Calculated properties

Within r2SCAN, ZrNbP (Pnma) is found to have a spin polarization P of the electric current (P < 0 for minority spin) of 0.00 %, a smallest principal plasma frequency of 2.90 eV, a maximum plasma frequency over all directions of 3.38 eV, a resistivity–mean free path product of 19.8 10⁻¹⁶ Ω m², a product of bulk resistivity and mean free path along the most favourable axis of 18.0 10⁻¹⁶ Ω m² and a ρλ along the worst axis of 23.3 10⁻¹⁶ Ω m².
The (100) surface of YbTl3 (Pm-3m) was studied in r2SCAN, where its γ_surf equals 0.61 J m⁻².
Within r2SCAN, Sr2Ga3Sn (P3m1) is found to have a magnetic moment per atom of 0.00 μB per atom.
Within r2SCAN, Y2NiZnSi2 (Pmm2, No. 25) is found to have a bulk modulus B_0 of 101 GPa.
SnVO4 (I41md) (temperature: 300) was studied in r2SCAN, where its Γ_4ph/Γ_total of heat-carrying phonons at 300 K (r2SCAN, BTE) equals 28.5 % and its Λ_50 at 300 K (phonon BTE, r2SCAN) equals 3.0 nm.
Within r²SCAN+rVV10, HgSn3SbAs (P2_1/m, No. 11) is found to have a theoretical bandgap of 0.00 eV.
Sc2WO6 (P321, No. 150) (element: O) was studied in harmonic phonons in HSE06 (as a correction to r²SCAN's), where its per-axis RMS thermal displacement of O atoms at 0 K from HSE06 equals 0.0538 Å.
Within PBEsol, with the gap widened to HSE06's, chalcopyrite silver aluminum telluride (carriers: electrons) is found to have an ε_∞ (scissor-corrected to the HSE06 gap) of 7.5 and a static relative permittivity ε_r with the bandgap opened to match HSE06 of 9.5.
Within r2SCAN, SrNi3Ga2 (P6/mmm) is found to have a 300 K resistivity of 8-nm-wide square nanowires from r2SCAN, corrected for spin-orbit interaction where applicable of 9.9 μΩ·cm, an electron Drude lifetime τ_D at T = 300 K from r2SCAN, with spin–orbit correction if any of 19.2 fs, a r2SCAN Ziman electron-phonon resistivity at 77 K, SOC-corrected where applicable of 2.28 μΩ·cm, a plasma frequency (r2SCAN, with any SOC correction) of 4.46 eV, a temperature coefficient of the phonon-limited resistivity at 300 K (r2SCAN, with any spin-orbit correction) of 0.354 % per K and a ρ_max/ρ_min over directions (r2SCAN, SOC-corrected where applicable) of 7.38.
Au3HfTe4 (P-43m, No. 215) was studied in Boltzmann equation in the hybrid HSE06 (remark: without scattering by electrons; metallic, and in good metals electrons carry most of the heat; the lattice part leaves out scattering by electrons, so may be too high), where its κ_ph anisotropy ratio (max/min, 300 K, HSE06-BTE) equals 1.00, its phonon thermal conductivity κ_ph in the direction where it is lowest, from the Boltzmann equation with HSE06 at 300 K equals 1.46 W/m-K and its average lattice thermal conductivity at 300 K (HSE06) equals 1.46 W/m-K.
SnGeO3 (R-3) was studied in r²SCAN+rVV10, where its Λ_50 at 300 K (phonon BTE, r2SCAN) equals 205.2 nm, its average lattice thermal conductivity κ_L at 300 K without isotope scattering (Boltzmann transport equation, r2SCAN) equals 21.58 W/m-K and its Γ_4ph/Γ_total of heat-carrying phonons at 300 K (r2SCAN, BTE) equals 2.6 %.
The (310) surface plane of Rb2TeSe4 (C2/m, No. 12) was studied in r²SCAN+rVV10, where its γ_surf equals 0.34 J m⁻².